r2SCAN+U run on perovskite potassium nickel trifluoride (Pm-3m) finished: formation energy per atom = -2.7 eV per atom
DFT (r2SCAN) run on ZnMg2As2 (P3m1) finished: formation energy per atom = -0.6 eV per atom
DFT (r2SCAN) run on Ta2Sm2O7Cl2 (C2/m) finished: formation energy per atom = -3.3 eV per atom
DFT (r2SCAN) run on AlInO3 (Pnma) finished: formation energy per atom = -2.5 eV per atom
DFT (r2SCAN) run on monoclinic NiP2 (C2/c) finished: formation energy per atom = -0.4 eV per atom [experiment: formation enthalpy = -129.3 kJ/mol (298 K, relative to white phosphorus)]
DFT (r2SCAN) run on Co2Na5S4Br (I4mm) finished: formation energy per atom = -1.1 eV per atom
DFT (r2SCAN) run on YInF6 (Fm-3m) finished: formation energy per atom = -3.6 eV per atom
r2SCAN+rVV10 run on AlInZnSe4 (I-4) finished: formation energy per atom = -0.9 eV per atom